{"formula": "La6Sn2ON", "sg": "Fm-3m, cubic", "xc": "DFT-PBEsol", "formation energy [eV/atom]": -1.35}
{"formula": "ordered BeTe0.75Se0.25", "sg": "Amm2, orthorhombic", "case": "ε_biax = +2% in the (010) plane", "xc": "PET-MAD-S 1.6+D3(BJ) (machine-learned potential)", "volume [Å³/atom]": 22.3}
{"formula": "GaAl2BN4", "sg": "Pm, monoclinic", "xc": "DD-r2SCANH", "computed band gap [eV]": 4.79}
{"formula": "Cd2Zn3S2Se3", "sg": "Imm2, orthorhombic", "case": "uniaxial ε_[010] = -2.25%, ε_⊥ = 0", "xc": "Stillinger-Weber (force field)", "energy relative to the unstrained cell [meV/atom]": 4.295, "uniaxial stress, positive in tension [GPa]": -2.604}